| Formula | Space group | System | Theory | Remark | Result | lab value |
|---|---|---|---|---|---|---|
| Co4Rh | I4/m, no. 87 | -1% biaxial strain in the (001) plane | DFT-PBEsol | - | electronic DOS in a window of about ±0.2 eV centered on the Fermi energy 1.298 states/eV per atom; spin polarization near EF -48.24 %; largest local spin magnetic moment μ_spin 1.746 μ_B | - |
| Hf2SnSb3 | P-4m2, no. 115 | - | PET-OMAD-S (machine-learned potential) | - | formation energy -0.43 eV/atom | - |
| Mg6TiO8 | Fm-3m | +1.5% uniaxial strain along [001] | rigid-ion Morse (force field) | - | strain energy 1.178 meV atom⁻¹; uniaxial stress (tension positive) 2.387 GPa | - |
| LiCdSeI | R3m, no. 160 | - | DFT-r2SCAN | - | volume 30.4 Å³/atom | - |
| face-centered cubic Pd | - | +1.5% biaxial strain in the (111) plane, other dimensions held | DFT-r2SCAN | - | ρph(300 K) in the ab plane 11.06 micro-ohm cm; phonon-induced electrical resistivity in the c direction at room temperature 10.66 micro-ohm cm; electron-phonon coupling constant λ 0.420; mean free path le of conduction electrons at room temperature 7.037 nm | unstrained Pd (Fm-3m): resistivity 10.73 μΩ cm (polycrystal, 298 K); unstrained Pd (fcc, Fm-3m): resistivity 10.5 μΩ cm (273 K, conductivity) |
| Cu2ZnSnSeTe3 | Cm, no. 8 | +2% biaxial strain in the (001) plane | DFT-PBEsol | - | electronic DOS in a window of about ±0.2 eV centered on the Fermi energy 0.095 states/eV per atom; strain energy 4.020 meV atom⁻¹; average in-plane stress (tensile positive) 1.179 GPa | - |
| In2Al2N3As | Cmm2, no. 35 | - | MS2 | - | theoretical VBM–CBM gap 0.00 eV | - |
| BaSrBi10 | C2/m | +4.5% shear strain between [010] and [100] | PET-OMat-S (machine-learned potential) | doubtful: it relaxed to a cell whose proportions differ from the given one's by over 8% | wavenumber of the lowest-lying optical phonon at the Brillouin zone centre (negative if imaginary) 17.16 1/cm | - |
| SnNbS3Se | P3m1, no. 156 | - | DFT-HSE06 | - | electronic DOS in a window of about ±0.2 eV centered on the Fermi energy 0.335 states/eV per atom | - |
| Ir4PdAuZn6 | I4/mmm, no. 139 | -1% uniaxial strain along [001] | DFT-HSE06 | - | volume 14.0 Å³/atom | - |
| In5Ga2P5As2 | R3m | - | DFT-PBEsol | without LO-TO splitting | highest optical phonon frequency at Γ 359 1/cm | - |
| MoNiCu | P-6m2, no. 187 | - | RPA@r2SCAN | doubtful: it includes the strain energy of another functional's geometry | formation energy 0.06 eV/atom | - |
| chalcopyrite ZnGeSb2 | I-42d | +1.5% biaxial strain in the (001) plane | DFT (LDA) | without LO-TO splitting | highest optical phonon frequency at Γ 225 1/cm | - |
| La2B | R-3m | - | DFT-HSE06 | - | electronic DOS in a window of about ±0.2 eV centered on the Fermi energy 0.807 states/eV per atom; Fermi velocity averaged over the Fermi surface 3.472 10⁵ m/s | - |
| La2PdIrMg4 | Amm2, no. 38 | - | DFT-r2SCAN | - | electronic DOS in a window of about ±0.2 eV centered on the Fermi energy 0.559 states/eV per atom | - |
| Sr3CuAg2As3 | R32, no. 155 | - | DFT-HSE06 | - | electronic DOS in a window of about ±0.4 eV centered on the Fermi energy 0.091 states/eV per atom; Voigt–Reuss–Hill shear modulus 32.79 GPa; aggregate Young's modulus Y (VRH) 81.97 GPa; highest phonon frequency at q = 0 for the cell used in the calculation 212.4 1/cm; formation energy referenced to the P-6m2 phases of SrCuAs and SrAgAs -1.080 meV atom⁻¹; ν (Hill average) 0.250 | - |
| MgZn3S4 | P-43m, no. 215 | - | DFT-r2SCAN | - | low-frequency dielectric constant 8.0 | - |
| CaAgPO4 | I-4, no. 82 | - | MACE-MPA-0 (machine-learned potential) | - | Voigt–Reuss–Hill shear modulus 11.28 GPa; aggregate Young's modulus Y (VRH) 31.65 GPa; elastic modulus C11 77.06 GPa; elastic modulus C12 48.03 GPa; elastic modulus C13 46.99 GPa; elastic modulus C33 57.96 GPa | - |
| MgCdZnTe3 | P1, no. 1 | - | DFT-PBEsol | - | bulk modulus 42 GPa | - |
| CaMgAsBr | P4/nmm, no. 129 | - | PBE0-1/3 | - | theoretical VBM–CBM gap 3.06 eV | - |
| BaBeGeO4 | Cm | - | MGGAC | doubtful | direction-averaged hole mass mh (harmonic mean) 2.179 m₀ | - |
| SrAuCuGe2 | I-4m2 | - | DFT-PBEsol | - | lattice constant a 4.339 angstrom; lattice constant c 10.36 angstrom; mass density 8.401 g/cm3; mean nearest-neighbour distance 2.692 angstrom; minimum first-shell coordination distance d_min of Sr 3.318 angstrom; longest Sr–X distance (X = first-shell neighbor) 3.379 angstrom | - |
| HfZr3Ni2 | P4mm, no. 99 | - | DFT-PBEsol | - | bulk modulus 134 GPa | - |
| NbMo5 | Cmmm, no. 65 | - | DFT-r2SCAN | - | volume 16.0 Å³/atom | - |